Computed values

formula	symmetry	theory	result
Sr2RhIrO8	P-1, No. 2	r²SCAN	mean Bader basin volume (Sr) 16.8 Å³; mean Bader basin volume (Rh) 10.3 Å³; mean Bader basin volume (Ir) 10.6 Å³; mean Bader basin volume (O) 14.7 Å³
Ca2Zn3Al4Sn	P-4m2, No. 115	r²SCAN	mean Bader basin volume (Ca) 14.8 Å³; mean Bader basin volume (Zn) 25.5 Å³; mean Bader basin volume (Al) 16.2 Å³; mean Bader basin volume (Sn) 32.5 Å³
Y3Zr4	P63/m, No. 176	r²SCAN	mean Bader basin volume (Y) 22.7 Å³; mean Bader basin volume (Zr) 30.1 Å³
BaRh3P2	C2/m, No. 12	r²SCAN	mean Bader basin volume (Ba) 26.2 Å³; mean Bader basin volume (Rh) 17.2 Å³; mean Bader basin volume (P) 17.2 Å³
Bi4V2O11	P1, No. 1	r²SCAN	mean Bader basin volume (Bi) 21.0 Å³; mean Bader basin volume (V) 7.7 Å³; mean Bader basin volume (O) 16.9 Å³
Ni4GeSi3	P21/m	r²SCAN	mean Bader basin volume (Ni) 12.0 Å³; mean Bader basin volume (Ge) 13.8 Å³; mean Bader basin volume (Si) 12.1 Å³
La10Ge3Te3	P-62m, No. 189	r²SCAN	mean Bader basin volume (La) 27.8 Å³; mean Bader basin volume (Ge) 35.5 Å³; mean Bader basin volume (Te) 37.4 Å³
Sc4PdZn2Al	R-3m, No. 166	r²SCAN	mean Bader basin volume (Sc) 12.0 Å³; mean Bader basin volume (Pd) 28.4 Å³; mean Bader basin volume (Zn) 23.0 Å³; mean Bader basin volume (Al) 26.1 Å³